Computed values

Compound & Space group & Case & Theory & Remark & Result \\
\hline
HfO$_2$, tetragonal, S.G. P42/nmc, cation sites 3.12% Sr and 3.12% W & - & zero external stress, random alloy modelled by one Hf$_{30}$SrWO$_{64}$ SQS & r2SCAN+rVV10 & not checked against measurements; the tetragonal cell is distorted, and is tetragonal only on average & mean optical permittivity 4.77 \\
Rh(Me-amd)(CO)2 adsorbed on Rh(111) precovered with 10.2 H per nm² & - & 1.57 nm² cell, Me-amd: N,N'-dimethylacetamidinate & rev-vdW-DF2 & a ligand is bound by another atom than usual & C-C bond length within the adsorbate 1.49 Å; Rh-O bond length within the adsorbate 2.13 Å; longest C-O bond length within the adsorbate 1.24 Å \\
polar orthorhombic (Pca21) ZrO2 with Gd on 12.5% of the cation sites and compensating vacancies on 3.12% of the O sites & - & (001) film at +2% biaxial strain, one quasi-random Zr28Gd4O62 cell, single domain, axis 1 the long one and 3 along the polarization as counted from fluorite & r2SCAN & not checked against measurements; a more distorted form of the stress-free polar phase is lower & elastic constant C11 225 GPa; elastic constant C22 317 GPa; elastic constant C33 329 GPa; elastic constant C23 106 GPa; elastic constant C13 72 GPa; elastic constant C12 68 GPa \\
vanadium nitride (VN) & P$\bar{6}$m2, no. 187 & rhenium diffusing by the vacancy mechanism, at a V lattice site with a paired V vacancy, rich limits bounded by the pure elements or by spontaneously forming vacancies, no competing compounds included & optB86b-vdW on r2SCAN geometries & the same calculation in r2SCAN missed its lab check; diffusion in real samples may be far faster & activation energy of diffusion with equilibrium vacancies (V-rich) 7.17 eV; activation energy of diffusion with equilibrium vacancies (N-rich) 4.44 eV \\
bromine at the Σ5 (310)[001] symmetric tilt grain boundary in bcc molybdenum & - & one solute per 0.78 nm² of boundary area & r2SCAN & this method missed its lab check & segregation energy from a substitutional site in bulk Mo (negative if bound) (most stable site) -1.56 eV \\
alpha-quartz SiO$_2$ & - & hydrogen-phosphorus pair ($\mathrm{H_{i}}$–$\mathrm{P_{Si}}$), spin-polarized, total moment 1 μB at charge state +1 and 0 μB at charge state 0, not the lowest-energy structure but a metastable one at charge state +1 & r2SCAN & one charge is never the lowest (negative U); one vibration describes it poorly; from an extrapolated curve; such values missed their lab check & Huang Rhys factor (charge +1, from the geometry of charge 0) 57 \\
splitting of SiFCH$_3$* into CH$_3$* and SiF* on the (010) face of NiSi terminated by nickel and silicon (b the shortest axis, c the longest) & - & - & rev-vdW-DF2 & - & C-Si distance in the transition state (breaking bond) 2.06 Å; magnitude of the transition state's imaginary frequency (rigid slab) 94 cm-1; net Bader charge on the adsorbate in the transition state -0.09 e; zero-point correction to the forward barrier -0.03 eV \\
amorphous In-Ga-Zn oxide (In:Ga:Zn = 1:1:4) & - & Zn atom (bonded to 5 O and 1 H; to 5 O without the defect; 1.78 Å from the defect) at interstitial H (charge -1; as H on metal; nearest metals Zn at 1.6 Å, Zn at 1.8 Å, Zn at 2.7 Å, Zn at 3.0 Å and Ga at 3.1 Å) & r2SCAN & such values missed their lab check; a learned potential made the glass; usually not the lowest form at this charge & quadrupole coupling C_Q of ⁶⁷Zn 21.0 MHz; field-gradient asymmetry η 0.33 \\